Q: What does r2SCAN+rVV10 give for Cs3Rb(O2)3 [R-3c] (remark: the magnetic order is undecided)?
A: The net spin moment is 0.20 μB/atom.

Q: What does r2SCAN give for Mg2MnRuN4 [#11]?
A: The density is 5.76 g/cm^3, the energy above the lowest-energy combination of other phases is 42 meV atom⁻¹ and the cohesive energy of the solid is 4.59 eV per atom.

Q: What does r2SCAN give for GeRu2O5 [#36]?
A: The density is 7.15 g/cm^3, the energy above the lowest-energy combination of other phases is 89 meV atom⁻¹, the cohesive energy of the solid is 5.10 eV per atom and the electronic density of states at the Fermi level N(E_F) is 0.33 per eV per atom.

Task: estimate the r2SCAN result for Na2Hg2O2(O2) [P-1].
Answer: cell volume per atom 14.9 Å3/atom

Task: estimate the r2SCAN result for Ta12Os8C11 [#147].
Answer: net spin moment 0.00 μB/atom

Q: What does r2SCAN+rVV10 give for Mg2Sc2Se5 [#21]?
A: The net spin moment is 0.00 μB/atom.

Task: estimate the r2SCAN+U result for CaTiP2O6 [P21].
Answer: cell volume per atom 12.9 Å3/atom

Experimentally, LiCl (Fm-3m) has a band gap of 9.5 eV (approximate, exciton absorption not clearly separated, optical absorption).
Task: estimate the PBE0 result for lithium chloride [#136].
Answer: theoretical VBM–CBM gap 8.01 eV

Task: estimate the PBEsol+DMFT at 600 K, paramagnetic result for Mn2Hf3MoN3 [#67] (double counting: following, bands: pbesol, kelvin: 600).
Answer: band gap of the paramagnetic state from DMFT 0.0 eV, mass enhancement m*/m from DFT+DMFT 3.06, DMFT electronic specific heat coefficient per formula unit 33.6 mJ/(mol K²), long-time local moment from DMFT 1.82 μ_B and DMFT instantaneous local magnetic moment 2.71 μ_B

Q: What does r2SCAN+U give for Mo2Si2O7 [#14]?
A: The shear elastic modulus is 72 GPa and the elastic modulus is 186 GPa.

Q: What does r2SCAN give for HfNbFe3Rh [#99]?
A: The density is 10.25 g/cm^3, the energy above the lowest-energy combination of other phases is 152 meV atom⁻¹, the cohesive energy of the solid is 5.55 eV per atom and the electronic density of states at the Fermi level N(E_F) is 0.87 per eV per atom.

Task: estimate the r2SCAN result for GaV4O8 [#5].
Answer: net spin moment 0.00 μB/atom